{"formula": "gas-phase ligand exchange Cu(dmap)2 + Al(CH3)2Cl → Cu(dmap)Cl + Al(dmap)(CH3)2", "case": "dmap: 1-dimethylamino-2-propoxide", "xc": "transition-state theory with Eckart tunneling on r2SCAN-D4//ωB97X-D3(BJ)", "remark": "not checked against measurements; in ωB97M-V at 300 °C it's limited by collisions, so only an upper bound; overstated, as the saddle lies below the reactants; the pair may be trapped as a complex", "log10 k_HPL at 100 °C (k in cm³/molecule/s)": -9.6, "log10 k_HPL at 200 °C (k in cm³/molecule/s)": -9.5, "log10 k_HPL at 300 °C (k in cm³/molecule/s)": -9.5, "log10 k_HPL at 400 °C (k in cm³/molecule/s)": -9.9}
{"formula": "the gas-phase ligand exchange SiH3F + BH3 → SiH4 + BH2F", "xc": "transition-state theory with Eckart tunneling on r2SCAN-D4//ωB97X-D3(BJ)", "remark": "not checked against measurements", "log10 k_HPL at 100 °C (k in cm³/molecule/s)": -18.0, "log10 k_HPL at 200 °C (k in cm³/molecule/s)": -16.9, "log10 k_HPL at 300 °C (k in cm³/molecule/s)": -16.1, "log10 k_HPL at 400 °C (k in cm³/molecule/s)": -15.6}
{"formula": "formation of SiF3 and SiCl3F from SiF4 and SiCl3 via gas-phase abstraction", "xc": "transition-state theory with Eckart tunneling on PW6B95-D3(BJ)//ωB97X-D3(BJ)", "log10 k_HPL at 100 °C (k in cm³/molecule/s)": -31.3, "log10 k_HPL at 200 °C (k in cm³/molecule/s)": -27.6, "log10 k_HPL at 300 °C (k in cm³/molecule/s)": -25.2, "log10 k_HPL at 400 °C (k in cm³/molecule/s)": -23.4}
{"formula": "the gas-phase protolysis GeH4 + CH3CH(CH3)OH → GeH3OCH(CH3)2 + H2", "xc": "transition-state theory with Eckart tunneling on r2SCAN-D4//ωB97X-D3(BJ)", "remark": "the same calculation in ωB97M-V missed its lab check on rates", "log10 k_HPL at 100 °C (k in cm³/molecule/s)": -35.7, "log10 k_HPL at 200 °C (k in cm³/molecule/s)": -31.1, "log10 k_HPL at 300 °C (k in cm³/molecule/s)": -28.0, "log10 k_HPL at 400 °C (k in cm³/molecule/s)": -25.8}
{"formula": "the gas-phase protolysis Zr(OH)2Cl2 + H2O → Zr(OH)3Cl + HCl", "xc": "transition-state theory with Eckart tunneling on PBE0-D3(BJ)//ωB97X-D3(BJ)", "remark": "the same calculation in ωB97M-V missed its lab check on rates", "log10 k_HPL at 100 °C (k in cm³/molecule/s)": -16.4, "log10 k_HPL at 200 °C (k in cm³/molecule/s)": -15.7, "log10 k_HPL at 300 °C (k in cm³/molecule/s)": -15.2, "log10 k_HPL at 400 °C (k in cm³/molecule/s)": -14.8}
{"formula": "the gas-phase ligand exchange Mo(C2H5)Cl3 + Zn(C2H5)2 → Mo(C2H5)2Cl2 + Zn(C2H5)Cl", "xc": "transition-state theory with Eckart tunneling on ωB97M-V//ωB97X-D3(BJ)", "remark": "not checked against measurements; overstated, as the saddle lies below the reactants", "log10 k_HPL at 100 °C (k in cm³/molecule/s)": -16.8, "log10 k_HPL at 200 °C (k in cm³/molecule/s)": -16.8, "log10 k_HPL at 300 °C (k in cm³/molecule/s)": -16.7, "log10 k_HPL at 400 °C (k in cm³/molecule/s)": -16.7}
{"formula": "gas-phase protolysis MoCp2Cl2 + HI → MoCpCl2I + CpH", "xc": "transition-state theory with Eckart tunneling on r2SCAN-D4//ωB97X-D3(BJ)", "remark": "the same calculation in ωB97M-V missed its lab check on rates; needs a change of spin, so may be far slower", "log10 of the high-pressure rate constant k∞ (cm³ molecule⁻¹ s⁻¹) on the triplet potential energy surface at T = 100 °C": -29.5, "log10 of the high-pressure rate constant k∞ (cm³ molecule⁻¹ s⁻¹) on the triplet potential energy surface at T = 200 °C": -26.1, "log10 of the high-pressure rate constant k∞ (cm³ molecule⁻¹ s⁻¹) on the triplet potential energy surface at T = 300 °C": -23.8, "log10 of the high-pressure rate constant k∞ (cm³ molecule⁻¹ s⁻¹) on the triplet potential energy surface at T = 400 °C": -22.2}
{"formula": "gas-phase reaction WOF4 + HBr → WOBrF3 + HF", "xc": "transition-state theory with Eckart tunneling on ωB97M-V//ωB97X-D3(BJ)", "remark": "this method missed its lab check on rates", "log10 k_HPL at 100 °C (k in cm³/molecule/s)": -20.3, "log10 k_HPL at 200 °C (k in cm³/molecule/s)": -18.8, "log10 k_HPL at 300 °C (k in cm³/molecule/s)": -17.8, "log10 k_HPL at 400 °C (k in cm³/molecule/s)": -17.0}
{"formula": "vapor-phase ligand metathesis of ZnH(C2H5) with SiH4 giving ZnH2 and SiH3CH2CH3", "xc": "transition-state theory with Eckart tunneling on PBE0-D3(BJ)//ωB97X-D3(BJ)", "remark": "not checked against measurements", "log10 k_HPL at 100 °C (k in cm³/molecule/s)": -30.2, "log10 k_HPL at 200 °C (k in cm³/molecule/s)": -26.6, "log10 k_HPL at 300 °C (k in cm³/molecule/s)": -24.2, "log10 k_HPL at 400 °C (k in cm³/molecule/s)": -22.5}
{"formula": "gas-phase protolysis MoH2Cp2 + (CH3)3CNH2 → MoH((CH3)3CNH)Cp2 + H2", "xc": "transition-state theory with Eckart tunneling on r2SCAN-D4//ωB97X-D3(BJ)", "remark": "the same calculation in ωB97M-V missed its lab check on rates", "log10 k_HPL at 100 °C (k in cm³/molecule/s)": -52.8, "log10 k_HPL at 200 °C (k in cm³/molecule/s)": -44.9, "log10 k_HPL at 300 °C (k in cm³/molecule/s)": -39.7, "log10 k_HPL at 400 °C (k in cm³/molecule/s)": -36.0}
{"formula": "gas-phase formation of Mo(CH2CHCH2)3(SiH3) and CH3CHCH2 from Mo(CH2CHCH2)4 and SiH4 by silylation", "xc": "transition-state theory with Eckart tunneling on ωB97M-V//ωB97X-D3(BJ)", "remark": "not checked against measurements; part of the path wasn't followed, so the barrier may be higher", "log10 k_HPL at 100 °C (k in cm³/molecule/s)": -27.7, "log10 k_HPL at 200 °C (k in cm³/molecule/s)": -24.5, "log10 k_HPL at 300 °C (k in cm³/molecule/s)": -22.4, "log10 k_HPL at 400 °C (k in cm³/molecule/s)": -20.9}
{"formula": "formation of Sn(CH2)(CH3)3 and CHF3 from Sn(CH3)4 and CF3 via gas-phase abstraction", "xc": "transition-state theory with Eckart tunneling on ωB97M-V//ωB97X-D3(BJ)", "log10 k_HPL at 100 °C (k in cm³/molecule/s)": -17.3, "log10 k_HPL at 200 °C (k in cm³/molecule/s)": -16.6, "log10 k_HPL at 300 °C (k in cm³/molecule/s)": -16.1, "log10 k_HPL at 400 °C (k in cm³/molecule/s)": -15.7}